With r2SCAN, we obtain for a Ga atom (bonded to 4 O; 3.91 Å from the defect) at an O vacancy (charge 0; the missing O was bonded to 2 Ga and 2 Zn; nearest metals Zn at 1.5 Å, Ga at 1.5 Å, Zn at 2.3 Å, Ga at 2.3 Å and Ga at 3.5 Å) in amorphous In-Ga-Zn oxide (In:Ga:Zn = 1:3:2) (remark: such values missed their lab check; a learned potential made the glass) a quadrupole coupling C_Q of ⁷¹Ga of -3.0 MHz and a field-gradient asymmetry η of 0.68.
Calculations on S$_{\mathrm{Ge}}$ in zinc-blende GeSi [F$\bar{4}$3m] (ordered model, neutral, 1e20 defects/cm³) with HSE06 (partly with r2SCAN force constants) + T-matrix and Boltzmann transport (remark: the same calculation in r2SCAN missed its lab check; rough, as its electronic state depends on the k-points; the real, disordered material conducts heat much less well; rough, as a distortion around the defect is nearly unstable; the force constants are rough) yield a reduction of the lattice thermal conductivity at 300 K of 82 % and an added thermal resistivity at 300 K of 34 m K/kW.
Calculations on a platinum adatom on vanadium (110) with RPBE (remark: the same calculation in r2SCAN+rVV10 missed its lab check on barriers; the slab's magnetism may be an artefact) yield a hopping diffusion barrier in the easiest direction of 0.433 eV.
With r2SCAN ΔSCF on r2SCAN+rVV10 geometries, we obtain for a Mo atom (in F5Mo; bonded to 5 F, and to O of the surface) of reacted MoF6 (split into F5MoO (with O from the slab, on La) and F (on La)) on bare hexagonal La2O3(0001) (coverage 0.83 per nm²) (remark: not checked against measurements; other products may be lower; a little less sure, as it converged slowly; less sure for a transition metal in a compound) a core-level Mo 3d5/2 binding-energy shift (relative to Mo bonded to 6 F in gaseous MoF6) of -5.83 eV and a final-state (screening) part of the Mo 3d5/2 shift (relative to Mo bonded to 6 F in gaseous MoF6) of -3.73 eV.
Calculations on an O atom (bonded to O, and to Si of the surface; one of 2 alike) of intact adsorbed O3 on clean β-Si$_3$N$_4$(10$\bar{1}$0) surface (coverage 0.76 per nm²) with PBEsol ΔSCF on r2SCAN+rVV10 geometries (remark: its lab check passed, but had no case like this; a bond of the surface opens; less sure, as electrons probably drifted into a level that the hole pulls down) yield a core-level O 1s binding energy (from the vacuum level of the adsorbate-free surface, calibrated to one measured line) of 538.36 eV.
With DD-r2SCAN, we obtain for Pd$_{\mathrm{Ge}}$ in germanium (net spin 0 μB at charge 0 and 1 μB at charge -1) (remark: the spin is unsure; from an extrapolated curve; such barriers missed their lab check, and real ones can be far lower) a classical capture barrier from the configuration-coordinate curves (hole capture at charge -1) of 0.43 eV.
With transition-state theory with Eckart tunneling on ωB97M-V//ωB97X-D3(BJ), we obtain for the gas-phase reaction WBr5 + PH3 → W(PH2)Br4 + HBr (remark: this method missed its lab check on rates; strong spin-orbit coupling is left out) a log10 of the reaction probability per collision (100 °C, high-pressure limit) of -14.3, a log10 of the reaction probability per collision (200 °C, high-pressure limit) of -12.4, a log10 of the reaction probability per collision (300 °C, high-pressure limit) of -11.0 and a log10 of the reaction probability per collision (400 °C, high-pressure limit) of -10.1.
With LAK on r2SCAN geometries, we obtain for an O atom (bonded to 3 In and 1 Ga at 1.89 to 2.39 Å) in a-In–Ga–Zn–O with cation ratio In:Ga:Zn = 1:1:2 (defect-free, quenched sample 7) (remark: such values missed their lab check; a learned potential made the glass) a quadrupole coupling C_Q of ¹⁷O of 2.02 MHz.
With PBE0-D3(BJ)//ωB97X-D3(BJ), we obtain for the initial complex of ZrHCl$_3$ with AlH$_3$ on the gas-phase ligand-exchange pathway to ZrH$_2$Cl$_2$ + AlH$_2$Cl (singlet) (remark: not checked against measurements) an enthalpy at 298 K relative to the separated reactants of -165.0 kJ/mol.
Calculations on a parallel bilayer of CdI2-type ZnCl2 on HfS2 sliding from AbC AbC to AbC BcA stacking (sites lettered from the bottom, anions in capitals, strained to a common lattice) with r2SCAN+rVV10 (remark: not checked against measurements; the shear stress is rough) yield a peak interlayer shear stress (out of AbC AbC stacking) of 299 MPa.
With PBEsol on HSE06 geometries, we obtain for Sr$_{\mathrm{Zr}}$ in monoclinic zirconium dioxide (charge -1, spin 1/2, about C1 symmetry, nucleus: O with 2 Zr at 2.04 to 2.11 Å, 1 O at 2.09 Å and 1 Sr at 2.38 Å, with the most spin) (remark: this charge is never the stable one) an isotropic ¹⁷O hyperfine coupling a of -36.1 MHz, an axial ¹⁷O hyperfine coupling b (A∥ = a + 2b) of -75.6 MHz, a quadrupole coupling eQVzz/h of ¹⁷O of -7.26 MHz and a net spin on the atom (in its Voronoi cell) of 0.482 electrons.
Calculations on the band of the antisymmetric C-H stretch of CH3 bonded to N (the higher in wavenumber of 2 such; one mode per cell) at the reacting site after the step O-HfCl3* + MeNH2 → O-HfCl2(NHMe)* + HCl (earlier: HfCl4 binds at O-H and loses Cl as HCl) on (101) surface of α-cristobalite SiO$_2$ with 4.9 Q³ silanols/nm² (1.6 nm² cell) with rev-vdW-DF2 (remark: the product may have lower forms) yield a mean length of the stretching bonds of 1.099 Å.
With LDA, we obtain for a monolayer of SnS-type SnSiS$_2$ whose upper sublayer holds Si and S and whose lower sublayer holds Sn and S (relaxed from a polar start) (remark: not checked against measurements; another form is lower than the polar one) an effective charge of a metal atom over its polar displacement of 4.5 e.
Calculations on the exchange reaction RhCl3(g) + GeH4(g) → RhHCl2(g) + GeH3Cl(g) with ωB97M-V//ωB97X-D3(BJ) (remark: not checked against measurements; a ground state's spin is unsure) yield an activation enthalpy at 298 K (from separated reactants, triplet path) of -42.1 kJ/mol.
Calculations on the elementary step RhCl(CO)$_2$* → RhCl(CO)* + CO* on Rh(211) at an Cl precoverage of 5.6 nm⁻² (1.07 nm² cell) with harmonic transition-state theory on rev-vdW-DF2 (remark: this method missed its lab check on clean surfaces' barriers; the layer rearranges into a higher form than its reference, and a lower one may exist; may be too fast, as any rise to the separated fragments isn't counted) yield a log10 of the forward rate constant in s⁻¹ (200 °C) of 8.6, a log10 of the forward rate constant in s⁻¹ (300 °C) of 9.3 and a log10 of the forward rate constant in s⁻¹ (400 °C) of 9.8.
Calculations on the reaction Ti(N(CH3)2)2Cl2* → Ti(CH3NCH2)(N(CH3)2)Cl2* + H* on Si-terminated C54-TiSi2(111) precovered with 17.6 Ti per nm² (1.36 nm² cell) with harmonic transition-state theory on RPBE//rev-vdW-DF2 (remark: may be too fast, as any rise to the separated fragments isn't counted) yield a log10 of the reaction probability per collision from the gas (300 °C) of 0.0.
Calculations on gaseous W(CO)4(NCMe)⁻ (doublet, anion of: (acetonitrile)tetracarbonyltungsten) with ωB97X-D3(BJ) yield a Hirshfeld spin population on the acetonitrile ligand of 0.26.
Calculations on Cr$_{\mathrm{Al}}$ in rhombohedral LAO (in its lowest form at each charge) with DD-r2SCAN (remark: rough, as the host's stress is far from linear; not checked against measurements) yield a pressure coefficient of the transition level's height above the valence band (+1/0) of 17 meV/GPa and a pressure coefficient of the transition level's depth below the conduction band (+1/0) of -25 meV/GPa.
Calculations on the product complex for the gas-phase protonolysis reaction Ni(CH$_2$CHCH$_2$)$_2$ + PH$_3$ → Ni(CH$_2$CHCH$_2$)(PH$_2$) + CH$_3$CHCH$_2$ (singlet) with PW6B95-D3(BJ)//ωB97X-D3(BJ) (remark: not checked against measurements) yield an enthalpy at 298 K relative to the separated reactants of -43.7 kJ/mol.
With HSE06, we obtain for Re$_{\mathrm{B}}$ in monoclinic Al$_7$BN$_8$ [Cm] (an ordered alloy) (remark: a charge may not be stable) a highest stable charge of 4 e.
Calculations on a Ga atom (bonded to 4 O at 1.81 to 1.87 Å) in amorphous In-Ga oxide (In:Ga = 1:2) (defect-free, quenched sample 8) with LAK on r2SCAN geometries (remark: such values missed their lab check; a learned potential made the glass) yield a quadrupole coupling C_Q of ⁷¹Ga of 20.1 MHz.
Calculations on the recoil ejection of HfF4 from the surface of fluorinated monoclinic HfO2(-111), with 18.3 F per nm², then modified (O replaced by 2 F: 2.3 per nm²) (kick along the outward normal to the group HfF4 as a whole with ligands that it shared with its neighbours, which has 3 Hf-F and 2 F-Hf bonds to the surface and whose Hf lies 1.52 Å below the highest atom, 1.31 nm² cell at 0 K, one trajectory after a recoil of 10.42 eV) with r2SCAN molecular dynamics (remark: may be off, as the trajectory didn't conserve energy well) yield a force pulling the HfF4 back (at 20.04 fs) of 4.76 eV/Å, a force pulling the HfF4 back (at 41.04 fs) of 4.80 eV/Å, a force pulling the HfF4 back (at 65.04 fs) of 3.76 eV/Å, a force pulling the HfF4 back (at 98.04 fs) of 3.28 eV/Å, a force pulling the HfF4 back (at 142.74 fs) of 4.78 eV/Å and a force pulling the HfF4 back (at 211.75 fs) of 2.91 eV/Å.
With G0W0@ωB97X-D3(BJ)//ωB97X-D3(BJ), we obtain for gaseous FeF(CO)3 (name: tricarbonylfluoroiron) (remark: not checked against measurements; a ground state's spin is unsure) a binding energy of occupied level 1 (counted from the highest, with levels of like energy grouped) of 7.8 eV, a binding energy of occupied level 2 (counted from the highest, with levels of like energy grouped) of 9.4 eV, a binding energy of occupied level 3 (counted from the highest, with levels of like energy grouped) of 9.7 eV, a binding energy of occupied level 4 (counted from the highest, with levels of like energy grouped) of 10.1 eV, a binding energy of occupied level 5 (counted from the highest, with levels of like energy grouped) of 12.2 eV and a binding energy of occupied level 6 (counted from the highest, with levels of like energy grouped) of 12.8 eV.
With HSE06 on r2SCAN geometries, we obtain for magnesium-doped GaAlAs$_2$ (P-4m2) with [Mg_Ga] = 1.4×10²¹ cm⁻³ (12.5% of that sublattice) (ordered alloy, periodic array of neutral dopants, at the undoped r2SCAN lattice, no spin-orbit coupling) (remark: not checked against measurements) a Fermi level below the valence band edge of 0.260 eV and a Fermi level below the conduction band edge of 2.206 eV.